DFT results

RbLa2F7 (P63/mmc) by DFT (r2SCAN) → density 4.43 g/cm³, cohesive energy 5.62 eV/atom
Ca3Sn4Te7 (R-3m), no spin by r2SCAN+rVV10 → density 5.47 g/cm³, cohesive energy 3.66 eV/atom
hexagonal BaVSe3 by DFT (r2SCAN) → density 5.55 g/cm³, energy above competing phases 21 meV/atom, cohesive energy 4.31 eV/atom, states at Fermi level 0.49 per eV per atom
anorpiment (As2S3) by r2SCAN+rVV10 → density 3.31 g/cm³, energy above competing phases 6 meV/atom, cohesive energy 3.24 eV/atom [measured: As2S3 (orpiment, P21/c): density 3.4 g/cm³; As2S3 (phase not stated): cohesive energy 3.32 eV per atom (heats of formation)]